crystal, space group, system, functional, remark, result
SiClN(C(CH3)(NCH3))(CH3)_ad → SiN(C(CH3)(NCH3))(CH3)_ad + Cl_ad at the silicon-terminated (011) surface of MnP-structured RhSi (b < a < c), -, -, harmonic transition-state theory on optB88-vdW//rev-vdW-DF2, the same calculation in rev-vdW-DF2 missed its lab check on barriers; the saddle has no imaginary mode on a rigid slab, "log10 of the rate constant of the forward reaction in s⁻¹ at 200 °C 9.2; log10 of the rate constant of the forward reaction in s⁻¹ at 300 °C 9.7; log10 of the rate constant of the forward reaction in s⁻¹ at 400 °C 10.1; log10 of the reverse rate constant in s⁻¹ at 300 °C, per site at unit coverages 8.8"
alpha-N4Si3, -, Au interstitial defect, G0W0@r2SCAN + r2SCAN relaxation energies, "a lower state may be missing; spin-orbit coupling matters here, and is left out; less sure for a partly filled d or f shell; a charge may not be stable; the carriers may be the host's own; the host's gap may be too narrow; not converged with the cell's size; not checked against measurements", ε(-/3-) − Ev 6.38 eV
Rh(111) with adsorbed SiI4 and no other surface species or termination layer, -, "coverage 1.01 per nm², reacted: split into SiI (on Rh) and 3 × I (on Rh), 3 I-Si bonds opened", vdW-DF2, -, length of the shortest adsorbate-to-surface Si-Rh bond 2.33 Å
clean Ru(0001), -, "C atom (in C14H17Ru; bonded to 3 H and C) of the adsorbed product of the step Ru(EtCp)2 → C14H17Ru* + H* (Ru(EtCp)2 dissociates at a C-H bond of an ethyl's CH3), θ = 0.99 nm⁻²", r2SCAN on r2SCAN+rVV10 geometries, the product may have lower forms, ground-state partial charge on C from Bader analysis 0.03 e
OH-bearing a-SiO2 + 5.5 HCl(ads)/nm² in a rearranged geometry, -, lateral cell area of 1.45 nm², r2SCAN+rVV10, "a rebuilt layer, which a real surface needn't reach; one patch of a glass that a learned potential made", "N_broken (back bonds, per cell) 3"
monoclinic HfO2, -, "Si–N defect pair (Si(Hf)–N(i)), charge 0, spin 1/2, about C1 symmetry, nucleus: Hf with 7 O at 2.03 to 2.36 Å and 1 N at 2.77 Å, 2.77 Å from the atom with the most spin", r2SCAN on HSE06 geometries, this charge is never the stable one; the isotropic part lacks core polarization, isotropic hyperfine coupling constant of ¹⁷⁷Hf 23.3 MHz; ¹⁷⁷Hf anisotropic hyperfine parameter b (A∥ = a + 2b) 2.47 MHz
Cu(111): AlH3(N(CH3)3)* -> AlH2(N(CH3)3)* + H*, -, -, RPBE//rev-vdW-DF2, this method puts whole depositions too far uphill, ΔE_rxn (species adsorbed separately) -0.13 eV
In_3 cluster on the clean α-Al2O3(0001) surface, -, "lowest-energy 2D structure, lying flat", r2SCAN+rVV10, the flat form isn't level, shortest intracluster In–In distance 2.92 Å; shortest distance to a surface O atom 2.25 Å; Bader charge transfer from the cluster to the support (positive when the cluster loses electrons) 0.39 e; net spin magnetization of the cluster by Hirshfeld partitioning 0.7 Bohr magnetons; adhesion energy relative to the free cluster frozen in its supported geometry (positive = bound) 3.05 eV
wurtzite GaN with Ca on 8.33% of the cation sites and Ta on 4.17% of the cation sites, -, "stress-free, one quasi-random Ga42Ca4Ta2N48 cell", GGA-PBEsol, the same calculation in r2SCAN+rVV10 missed its lab check, "ε∞,⊥ 6.10; electronic contribution-only relative permittivity ε∞,33, 3 ∥ c 6.29"
reaction of adsorbed MoO2Cl2 with adsorbed H to give adsorbed MoO2Cl and adsorbed HCl on Mo(110) pre-covered with 10.7 H atoms per nm², -, simulation cell of 1.12 nm² in the surface plane, harmonic transition-state theory on r2SCAN+rVV10//rev-vdW-DF2, "the same calculation in rev-vdW-DF2 missed its lab check on clean surfaces' barriers; the layer rearranges into a higher form than its reference, and a lower one may exist; it may split as it lands; only an estimate, as no saddle converged; may be too fast, as any rise to the separated fragments isn't counted", "log10(kf/s⁻¹) at 200 °C, per site at unit coverages -10.0; log10(kf/s⁻¹) at 300 °C, per site at unit coverages -5.4; log10(kf/s⁻¹) at 400 °C, per site at unit coverages -2.2"
GaInO4Zn, No. 160, "Pt on the In site, ordered structure, charge state +1, phonon-carrier scattering neglected, defect concentration 1×10²⁰ cm⁻³, directionally averaged", HSE06 (partly with r2SCAN force constants) + T-matrix and Boltzmann transport, "the same calculation in r2SCAN missed its lab check on dopants that give free carriers; the defect's scattering is probably a little low; the real, disordered material conducts heat much less well", "lattice thermal conductivity (T = 300 K, boundary mean free path Λb = 20 nm) 5.49 W m⁻¹ K⁻¹; lattice thermal conductivity (T = 300 K, boundary mean free path Λb = 100 nm) 9.69 W m⁻¹ K⁻¹; lattice thermal conductivity (T = 300 K, boundary mean free path Λb = 1000 nm) 16.4 W m⁻¹ K⁻¹"
bare TiN(100), -, "bis(ethylcyclopentadienyl)ruthenium adsorbed on a full inhibitor layer of benzenethiol (bound by PhSH → C6H5S* + ½ H2; 2.8 per nm²), 1.78 nm² cell, gas at 10 Pa", transition-state theory on rev-vdW-DF2//r2SCAN+rVV10, not checked against measurements; with estimated vibrations, "log10 of the fractional coverage of physisorbed or chemisorbed intact molecules in equilibrium with the gas at 250 °C, not counting reactions -8.2"
gaseous Y(SMe)3, -, name: tris(methanethiolato)yttrium, ωB97M-V without VV10//ωB97X-D3(BJ), not checked against measurements, static isotropic electronic polarizability α_iso 21.9 Å³
"CH3N(CH)CH3(a) → N(CH3)2(a) + CH(a), NiAl(110), Al/Ni termination", -, -, rev-vdW-DF2, this method missed its lab check, "ETS − EIS, with the adsorbed reactant as initial state 0.90 eV"
gaseous SnF4(PH3), -, name: tetrafluoro(phosphine)tin, binary-encounter-Bethe (BEB) theory on Hartree-Fock orbitals with an ωB97M-V threshold, not checked against measurements, total ionization cross section at an incident electron energy of 100 eV 10.1 Å²; total ionization cross section at an incident electron energy of 200 eV 8.91 Å²; total ionization cross section at an incident electron energy of 500 eV 5.70 Å²; total ionization cross section at an incident electron energy of 1000 eV 3.58 Å²
clean Si0.75Ge0.25(001)-(2×1) surface of a layer commensurate with the silicon lattice (−1.0% in-plane strain), -, "reaction SiH4(g) → SiH3* + H* (dissociative adsorption; SiH3 goes to the Ge atom and H to the Si atom) at the two atoms of one dimer (bare Si and bare Ge), 2.36 nm² slab cell", r2SCAN+rVV10, this method missed its lab check on barriers; one random arrangement of the alloy, activation barrier relative to the adsorbed state 0.40 eV; transition state energy with respect to the isolated reactants -0.05 eV; reverse barrier 1.85 eV; effective energy barrier (largest climb from any state to any later state on the path) 0.40 eV